First-principles data

| crystal | symmetry | case | functional | remark | ²⁹Si HFC A$_{xx}$ (principal value of smallest magnitude) [MHz] | ²⁹Si principal hyperfine coupling constant (intermediate in magnitude) [MHz] | ²⁹Si principal hyperfine coupling constant of largest magnitude [MHz] |
|---|---|---|---|---|---|---|---|
| diamond cubic Si | Fd-3m | Au on Si's site next to interstitial vanadium (V, which isn't a vacancy), charge +1, spin 1/2, about C2v symmetry, nucleus: Si with 4 Si at 2.33 to 2.42 Å and 1 V at 2.47 Å, 2.47 Å from the atom with the most spin, mean of 2 alike | HSE06 | the ground state is unsure; may be spin-contaminated; rough, as it's sensitive to the k-mesh; the isotropic part lacks core polarization | 45.9 | 47.4 | 51.4 |
| HfSiO4 | I41/amd | F on O's site next to interstitial H, charge -1, spin 1/2, about C1 symmetry, nucleus: Si with 4 O at 1.62 to 1.63 Å, 2.98 Å from the atom with the most spin | HSE06 | this charge is never the stable one; the isotropic part lacks core polarization | -8.08 | -8.26 | -9.24 |
| 4H-SiC | - | chlorine-phosphorus pair (Cl$_{C}$–P$_{Si}$), 4H polytype, charge -1, spin 1/2, on the hexagonal site of C and the quasi-cubic site of Si, about C1 symmetry, nucleus: Si with 4 C at 1.88 to 1.89 Å, 2.68 Å from the atom with the most spin | HSE06 | the isotropic part lacks core polarization | -23.7 | -23.9 | -28.2 |
| beta-Si3N4 | P63/m | Ge on Si's site next to Hf on Si's site, charge -1, spin 1/2, about C1 symmetry, nucleus: Si with 4 N at 1.72 to 1.74 Å, 4.61 Å from the atom with the most spin | HSE06 | this charge is never the stable one; the isotropic part lacks core polarization | -62.0 | -62.3 | -73.5 |